DFT results

Formula	Case	Functional	Work function [eV]	Shortest distance from the first layer to substrate Au [Å]	Bader charge per atom of the first layer [e]	Magnitude of the top layer's Hirshfeld spin moment per atom [μB]	Top layer's d-band centre relative to the Fermi level [eV]
pseudomorphic Os/Au(100)	2 ML film	r2SCAN+rVV10	5.27	2.92	0.18	0.42	-1.69